cubic F8Hg3Na (space group #221) by r²SCAN => total magnetic moment per atom 0.1 μB per atom
hexagonal EuOSeZn (space group #186) by r²SCAN => total magnetic moment per atom 1.7 μB per atom
orthorhombic La3PSb (space group #62) by r2SCAN+rVV10 => total magnetic moment per atom 0.2 μB per atom
NaCaHgF6 (space group P42nm) by r²SCAN => total magnetic moment per atom 0.0 μB per atom
Rb2MnSbF6 (space group I4/mmm) by r2SCAN+U => total magnetic moment per atom 0.0 μB per atom
orthorhombic CuGd2O4 (space group #64) by r²SCAN => total magnetic moment per atom 0.0 μB per atom
rhombohedral Li6O6OsRb (space group #166) by r²SCAN => total magnetic moment per atom 0.0 μB per atom
orthorhombic MnNi5 (space group #38) by r²SCAN => total magnetic moment per atom 1.2 μB per atom